{"compound": "reaction MoO* → Mo* + O* on Mo(110) precovered with 10.7 O per nm²", "system": "surface cell area 1.12 nm²", "method": "RPBE//rev-vdW-DF2", "remark": "the layer rearranges into a higher form than its reference, and a lower one may exist; an adsorbed state may be short-lived; the layer has a lower arrangement that the search missed; the saddle has no imaginary mode on a rigid slab", "activation barrier from the adsorbed reactant [eV]": 1.07}
{"compound": "NHN* dissociation to NH* + N* at the (111) surface of rhodium", "method": "RPBE//rev-vdW-DF2", "activation barrier from the adsorbed reactant [eV]": 1.20}
{"compound": "AlH3* dissociation to AlH2* + H* at the (0001) surface of ruthenium", "method": "rev-vdW-DF2", "remark": "this method missed its lab check", "activation barrier from the adsorbed reactant [eV]": 0.08, "energy of the transition state relative to the gas-phase reactant [eV]": -3.62}
{"compound": "cyclo[CCH(O)CH2CH2CHCHCH2CH2]* + * → cyclo[CCH(O)CH2CH2CCHCH2CH2]* + H* over Ir(111)", "method": "optB88-vdW//rev-vdW-DF2", "remark": "the same calculation in rev-vdW-DF2 missed its lab check", "activation barrier from the adsorbed reactant [eV]": 0.06}